First-principles data

The (011) surface plane of potassium hydrogen cyanamide in No. 19 (H termination above H and N, from the bulk band edges) was studied in HSE06 hybrid DFT, where its E_vac − E_VBM equals 5.68 eV.

Within r2SCAN with HSE06 band edges, F substituting for O in h-BTO (Wyckoff site 6h, x = 0.52, y = 0.04, z = 0.25, growth conditions giving the lowest defect formation energy) (remark: further charges may be stable; The perfect crystal gains by a distortion that a defect or a carrier set off in another calculation, so it is probably unstable at 0 K, and these numbers are for the undistorted form; Its formation energy is below zero at every Fermi level, so either the crystal takes up this defect in bulk, or a competing phase that would limit it isn't listed) is found to have an E_form at the VBM (q = +1) of -3.56 eV.

Pm substituting for Cu in Cu2Ga2Se3S in No. 5 was studied in r2SCAN with HSE06 band edges (remark: further charges may be stable), where its FWHM at 300 K of the luminescence from hole capture by a centre of charge 0 equals 0.37 eV.

Within r2SCAN meta-GGA, F on O's site next to Mg on Si's site in α-quartz SiO2 in P3221 (remark: the host may rearrange around F_O–Mg_Si(+2); the host may rearrange around Mg_Si(+1); a lower state of Mg_Si(+1) may be missing) is found to have an Eb for F_O^+ + Mg_Si^+ ⇌ (F_O-Mg_Si)^2+ (energy cost of separating the pair) of 1.32 eV.